Relaxed structures from a DFT study of Ru(CO)4 adsorbed on Ru/Si-terminated CsCl-type RuSi(110) precovered with 6.2 CH3 per nm²

They can include metastable forms and reference structures, such as a clean host or a free molecule. Learned potentials proposed many of the starting structures, and made any amorphous part.

A slab (C10H18O4Ru33Si32), relaxed in rev-vdW-DF2 with the first 32 atoms held:
97
Lattice="10.1525 0 0 -3.3842 9.5719 0 0 0 25" pbc="T T F"
Ru 0.846 1.196 6
Si 3.384 1.196 6
Ru 5.922 1.196 6
Si 8.46 1.196 6
Si 0 3.59 6
Ru 2.538 3.59 6
Si 5.076 3.59 6
Ru 7.614 3.59 6
Ru -0.846 5.982 6
Si 1.692 5.982 6
Ru 4.23 5.982 6
Si 6.768 5.982 6
Si -1.692 8.375 6
Ru 0.846 8.375 6
Si 3.384 8.375 6
Ru 5.922 8.375 6
Si 0 0 8.072
Ru 2.538 0 8.072
Si 5.076 0 8.072
Ru 7.614 0 8.072
Ru -0.846 2.393 8.072
Si 1.692 2.393 8.072
Ru 4.23 2.393 8.072
Si 6.768 2.393 8.072
Si -1.692 4.786 8.072
Ru 0.846 4.786 8.072
Si 3.384 4.786 8.072
Ru 5.922 4.786 8.072
Ru -2.538 7.179 8.072
Si 0 7.179 8.072
Ru 2.538 7.179 8.072
Si 5.076 7.179 8.072
Ru 0.812 1.166 10.049
Ru 5.89 1.171 10.046
Si 8.44 1.254 10.147
Ru 2.526 3.63 10.069
Ru 7.63 3.64 10.072
Ru 4.248 5.968 10.088
Ru 0.894 8.344 10.133
Ru 5.981 8.333 10.134
Si 3.354 1.223 10.152
Si 0.019 3.543 10.229
Si 5.084 3.525 10.219
Ru -0.82 5.977 10.181
Si 1.703 5.97 10.222
Si 6.762 5.955 10.214
Si -1.665 8.366 10.164
Si 3.422 8.377 10.164
Ru 7.586 0.13 12.048
Ru 2.481 0.072 12.062
Ru 4.101 2.352 12.139
Si 5.089 7.17 12.141
Ru 9.229 2.385 12.152
Si 3.353 4.705 12.182
Ru 5.845 4.732 12.208
Si 0.033 7.239 12.177
Ru 2.657 7.206 12.189
Si 1.808 9.54 12.247
Si 8.342 4.648 12.292
Ru 0.918 4.737 12.314
Ru 7.582 7.162 12.289
Si -3.288 9.531 12.266
Si 1.605 2.378 12.928
Si 6.67 2.419 12.895
C 9.246 0.543 13.848
C 4.214 0.515 13.855
H 3.194 0.074 14.035
H 8.221 0.112 14.019
H 4.129 1.598 14.138
H 9.181 1.622 14.143
Ru -0.815 6.032 14.223
C 1.057 5.015 14.334
C 7.529 7.216 14.305
C 2.914 7.453 14.342
C 5.5 4.915 14.366
H 9.843 0.074 14.645
H 5.188 5.93 14.627
H 3.495 8.341 14.628
H 4.836 0.079 14.653
H 4.729 4.221 14.724
C 1.593 2.065 14.836
C 6.676 2.127 14.801
H 3.391 6.575 14.787
H 1.911 7.545 14.766
H 6.44 4.71 14.888
H 6.721 1.058 15.047
H 1.615 0.992 15.072
O 1.786 4.854 15.246
O 6.932 7.64 15.234
H 0.707 2.504 15.315
H 2.469 2.538 15.302
H 5.791 2.549 15.292
H 7.552 2.603 15.258
C -0.257 7.311 15.516
C -1.355 4.892 15.656
O -0.059 8.063 16.372
O 8.603 4.277 16.616

A slab (C10H18O4Ru33Si32), relaxed in rev-vdW-DF2 with the first 32 atoms held:
97
Lattice="10.1525 0 0 -3.3842 9.5719 0 0 0 25" pbc="T T F"
Ru 0.846 1.196 6
Si 3.384 1.196 6
Ru 5.922 1.196 6
Si 8.46 1.196 6
Si 0 3.59 6
Ru 2.538 3.59 6
Si 5.076 3.59 6
Ru 7.614 3.59 6
Ru -0.846 5.982 6
Si 1.692 5.982 6
Ru 4.23 5.982 6
Si 6.768 5.982 6
Si -1.692 8.375 6
Ru 0.846 8.375 6
Si 3.384 8.375 6
Ru 5.922 8.375 6
Si 0 0 8.072
Ru 2.538 0 8.072
Si 5.076 0 8.072
Ru 7.614 0 8.072
Ru -0.846 2.393 8.072
Si 1.692 2.393 8.072
Ru 4.23 2.393 8.072
Si 6.768 2.393 8.072
Si -1.692 4.786 8.072
Ru 0.846 4.786 8.072
Si 3.384 4.786 8.072
Ru 5.922 4.786 8.072
Ru -2.538 7.179 8.072
Si 0 7.179 8.072
Ru 2.538 7.179 8.072
Si 5.076 7.179 8.072
Ru 5.918 1.181 9.969
Ru 7.636 3.634 10.018
Si 8.411 1.241 10.136
Si 5.123 3.551 10.135
Ru 4.194 5.988 10.099
Ru 0.831 8.326 10.072
Ru 5.941 8.39 10.097
Si 3.439 1.141 10.223
Ru 0.893 1.189 10.175
Si -0.03 3.597 10.166
Ru -0.823 5.968 10.19
Si 1.687 6.016 10.215
Si 6.767 5.975 10.158
Si -1.657 8.384 10.217
Si 3.34 8.439 10.201
Ru 2.471 3.643 10.267
Ru 5.955 4.708 12.046
Ru 7.535 0.147 12.083
Ru 4.432 2.307 12.054
Ru 9.223 2.428 12.073
Si 5.052 7.216 12.083
Si 8.398 4.731 12.232
Ru 2.619 7.243 12.228
Ru 7.477 7.186 12.229
Si 0.118 7.285 12.226
Ru -0.731 9.547 12.213
Si 6.788 9.507 12.233
Si 1.604 2.422 12.274
Si 3.301 4.89 12.274
Ru 0.766 4.846 12.456
Si 6.811 2.449 12.879
Si 5.162 0.086 13.017
C 4.231 4.218 13.825
C 9.304 0.487 13.891
H 4.339 3.106 13.948
H 8.244 0.117 14.041
C 2.013 1.616 14.002
H 5.257 4.644 14.028
H 2.382 0.538 14.087
H 9.285 1.572 14.149
C 1.128 4.533 14.27
Ru -1.069 6.475 14.329
C 7.166 7.038 14.252
C 3.087 7.146 14.378
H 2.776 2.189 14.533
H 1.108 1.613 14.62
H 3.666 4.527 14.719
H 3.85 6.419 14.662
H 3.454 8.111 14.734
H 6.469 9.551 14.7
C 6.941 2.733 14.783
C 5.069 0.201 14.926
H 7.373 3.729 14.938
H 2.147 6.905 14.889
O 6.296 7.146 15.061
H 4.396 1.003 15.261
H 7.587 2.006 15.294
H 5.968 2.711 15.289
O 1.481 4.248 15.346
H 1.321 8.831 15.344
H 6.055 0.389 15.37
C -0.852 7.785 15.632
C -1.114 5.304 15.809
O -0.886 8.583 16.474
O -1.189 4.649 16.758

A slab (C10H18O4Ru33Si32), relaxed in rev-vdW-DF2 with the first 32 atoms held:
97
Lattice="10.1525 0 0 -3.3842 9.5719 0 0 0 25" pbc="T T F"
Ru 0.846 1.196 6
Si 3.384 1.196 6
Ru 5.922 1.196 6
Si 8.46 1.196 6
Si 0 3.59 6
Ru 2.538 3.59 6
Si 5.076 3.59 6
Ru 7.614 3.59 6
Ru -0.846 5.982 6
Si 1.692 5.982 6
Ru 4.23 5.982 6
Si 6.768 5.982 6
Si -1.692 8.375 6
Ru 0.846 8.375 6
Si 3.384 8.375 6
Ru 5.922 8.375 6
Si 0 0 8.072
Ru 2.538 0 8.072
Si 5.076 0 8.072
Ru 7.614 0 8.072
Ru -0.846 2.393 8.072
Si 1.692 2.393 8.072
Ru 4.23 2.393 8.072
Si 6.768 2.393 8.072
Si -1.692 4.786 8.072
Ru 0.846 4.786 8.072
Si 3.384 4.786 8.072
Ru 5.922 4.786 8.072
Ru -2.538 7.179 8.072
Si 0 7.179 8.072
Ru 2.538 7.179 8.072
Si 5.076 7.179 8.072
Ru 0.83 1.167 10.007
Ru 2.516 3.627 10.036
Ru 7.624 3.625 10.043
Ru 5.896 1.172 10.053
Si 8.477 1.242 10.135
Ru 4.23 5.99 10.082
Ru 5.972 8.334 10.108
Ru 0.872 8.352 10.142
Si 3.337 1.206 10.159
Si 0.046 3.562 10.181
Si 5.04 3.555 10.181
Si 6.752 5.944 10.195
Ru -0.803 5.963 10.197
Si -1.698 8.376 10.172
Si 3.414 8.393 10.174
Si 1.727 5.962 10.254
Ru 2.406 0.039 12.076
Ru 7.641 0.154 12.06
Ru -0.79 2.417 12.075
Ru 4.066 2.378 12.087
Ru 5.913 4.642 12.11
Si 5.078 7.168 12.087
Si 8.411 4.657 12.239
Si 0.044 7.245 12.201
Ru 2.648 7.256 12.202
Si 5.191 0.006 12.268
Ru 7.532 7.117 12.277
Ru 0.998 4.742 12.362
Si 6.767 9.496 12.508
Si 6.745 2.383 12.725
Si 3.435 4.816 12.657
Si 1.602 2.353 12.916
C 4.231 0.604 13.85
H 3.217 0.157 14.028
H 4.124 1.709 14.05
H 7.993 0.051 14.083
C 9.114 0.169 14.138
H 5.546 4.777 14.215
Ru -0.854 5.998 14.206
C 4.425 4.74 14.316
C 7.368 6.891 14.283
C 1.03 4.974 14.371
C 2.964 7.608 14.359
H 9.277 1.146 14.599
H 4.812 0.26 14.72
C 6.821 2.347 14.653
H 3.986 7.39 14.686
H 2.774 8.645 14.652
C 1.541 2.007 14.823
H 4.204 3.8 14.836
H 6.015 8.946 14.84
H 7.852 2.579 14.948
H 2.274 6.968 14.914
H 1.514 0.928 15.028
H 4.188 5.587 14.969
H 6.587 1.355 15.063
H 6.174 3.084 15.141
O 6.619 7.024 15.193
H 2.406 2.439 15.346
H 0.649 2.46 15.278
O 1.672 4.786 15.345
C -0.29 7.354 15.418
C -1.378 4.887 15.67
O -0.042 8.16 16.209
O 8.526 4.324 16.647

A slab (C10H18O4Ru33Si32), relaxed in rev-vdW-DF2 with the first 32 atoms held:
97
Lattice="10.1525 0 0 -3.3842 9.5719 0 0 0 25" pbc="T T F"
Ru 0.846 1.196 6
Si 3.384 1.196 6
Ru 5.922 1.196 6
Si 8.46 1.196 6
Si 0 3.59 6
Ru 2.538 3.59 6
Si 5.076 3.59 6
Ru 7.614 3.59 6
Ru -0.846 5.982 6
Si 1.692 5.982 6
Ru 4.23 5.982 6
Si 6.768 5.982 6
Si -1.692 8.375 6
Ru 0.846 8.375 6
Si 3.384 8.375 6
Ru 5.922 8.375 6
Si 0 0 8.072
Ru 2.538 0 8.072
Si 5.076 0 8.072
Ru 7.614 0 8.072
Ru -0.846 2.393 8.072
Si 1.692 2.393 8.072
Ru 4.23 2.393 8.072
Si 6.768 2.393 8.072
Si -1.692 4.786 8.072
Ru 0.846 4.786 8.072
Si 3.384 4.786 8.072
Ru 5.922 4.786 8.072
Ru -2.538 7.179 8.072
Si 0 7.179 8.072
Ru 2.538 7.179 8.072
Si 5.076 7.179 8.072
Ru 5.916 1.243 10.05
Ru 0.814 8.349 10.048
Ru 5.899 8.344 10.048
Ru 0.83 1.245 10.089
Ru 2.526 3.595 10.13
Ru 4.274 5.943 10.095
Si 3.368 8.41 10.144
Si 8.478 1.147 10.217
Si 3.405 1.154 10.229
Si 0.004 3.574 10.159
Si 5.072 3.573 10.223
Ru 7.653 3.576 10.153
Ru -0.758 5.928 10.192
Si 1.738 5.985 10.158
Si 6.784 5.985 10.185
Si -1.715 8.414 10.154
Si 3.435 4.8 12.124
Ru -2.562 7.267 12.072
Ru 2.539 7.251 12.05
Ru -0.931 9.561 12.131
Ru 4.127 9.561 12.118
Si 1.637 2.297 12.236
Si 6.651 2.311 12.165
Ru 4.178 2.369 12.238
Ru 5.956 4.801 12.219
Si 8.43 4.811 12.204
Si 0.131 7.192 12.244
Ru 9.257 2.351 12.325
Ru 0.965 4.763 12.326
Si 5.192 7.171 12.342
Si 10.146 0.006 12.885
Si 5.033 0.065 12.899
C -0.804 7.663 13.892
C 4.326 7.754 13.995
H -1.815 7.201 14.06
H 3.363 7.264 14.233
H -0.909 8.746 14.153
H 4.2 8.844 14.209
C 8.559 2.31 14.298
C 1.338 5.179 14.285
C 3.819 2.598 14.391
C 6.029 4.929 14.395
Ru -0.196 3.789 14.536
H 3.424 3.589 14.638
H 6.635 5.78 14.728
H -0.173 7.252 14.695
H 3.109 1.847 14.758
H 6.457 4.009 14.81
H 5.013 5.048 14.791
H 5.036 7.398 14.761
C -3.286 9.409 14.81
C 1.659 9.368 14.803
H 4.777 2.47 14.907
O 7.754 1.77 14.983
O 2 5.826 15.028
H 1.818 8.318 15.079
H 7.075 8.379 15.129
H 5.854 0.396 15.24
H 0.928 0.468 15.163
H 4.105 0.132 15.262
H 9.342 0.164 15.324
C -1.083 4.847 15.788
C 0.596 2.986 16.028
O -1.586 5.519 16.585
O 1.1 2.525 16.959

A slab (C6H18Ru32Si32), relaxed in rev-vdW-DF2 with the first 32 atoms held:
88
Lattice="10.1525 0 0 -3.3842 9.5719 0 0 0 25" pbc="T T F"
Ru 0.846 1.196 6
Si 3.384 1.196 6
Ru 5.922 1.196 6
Si 8.46 1.196 6
Si 0 3.59 6
Ru 2.538 3.59 6
Si 5.076 3.59 6
Ru 7.614 3.59 6
Ru -0.846 5.982 6
Si 1.692 5.982 6
Ru 4.23 5.982 6
Si 6.768 5.982 6
Si -1.692 8.375 6
Ru 0.846 8.375 6
Si 3.384 8.375 6
Ru 5.922 8.375 6
Si 0 0 8.072
Ru 2.538 0 8.072
Si 5.076 0 8.072
Ru 7.614 0 8.072
Ru -0.846 2.393 8.072
Si 1.692 2.393 8.072
Ru 4.23 2.393 8.072
Si 6.768 2.393 8.072
Si -1.692 4.786 8.072
Ru 0.846 4.786 8.072
Si 3.384 4.786 8.072
Ru 5.922 4.786 8.072
Ru -2.538 7.179 8.072
Si 0 7.179 8.072
Ru 2.538 7.179 8.072
Si 5.076 7.179 8.072
Ru 0.846 1.196 9.994
Ru 2.556 3.624 10.042
Ru 5.904 8.341 10.042
Ru 7.578 3.597 10.128
Ru -0.846 5.982 10.068
Ru 4.23 5.982 10.112
Ru 0.882 8.368 10.128
Si 3.337 1.213 10.175
Ru 5.922 1.197 10.175
Si 8.507 1.179 10.175
Si 0.037 3.558 10.201
Si 5.042 3.598 10.209
Si 1.688 5.959 10.178
Si 6.772 6.005 10.178
Si -1.73 8.406 10.201
Si 3.418 8.367 10.209
Ru 2.445 0.078 12.112
Ru -0.753 2.315 12.112
Ru 4.085 2.4 12.124
Ru 0.821 4.796 12.117
Ru -2.514 7.168 12.117
Ru 4.375 9.565 12.123
Si 6.665 2.494 12.233
Si 3.346 4.714 12.211
Ru 5.905 4.82 12.217
Si 8.462 4.768 12.181
Ru 2.555 7.144 12.217
Si -0.002 7.197 12.18
Si 5.114 7.25 12.211
Si 1.795 9.47 12.233
Si 1.595 2.409 12.948
Si -3.287 9.555 12.947
C 4.421 0.591 13.898
C 7.423 1.801 13.897
H 7.535 0.688 14.071
H 4.309 1.705 14.071
H 3.442 0.135 14.18
H 8.403 2.258 14.179
C 5.908 4.777 14.409
C 2.551 7.186 14.409
H 5.131 0.269 14.681
H 6.714 2.123 14.681
H 5.325 3.914 14.761
H 6.927 4.716 14.814
H 5.437 5.69 14.8
H 3.018 6.272 14.8
H 1.532 7.251 14.814
H 3.137 8.048 14.762
C 1.709 2.623 14.862
C 6.75 9.341 14.862
H 2.246 3.558 15.085
H 6.214 8.405 15.084
H 0.701 2.702 15.296
H -2.394 9.262 15.296
H 9.609 0.595 15.366
H 2.233 1.797 15.367
